Computed values

We ran r²SCAN on NaYAs₂O₇ (C2) and found that its conduction-band effective mass is 0.51 mₑ.
When ZnNi2In (P63/mmc) is calculated with LDA, the average DOS within approximately ±0.2 eV of the Fermi level is 0.562 states/eV per atom.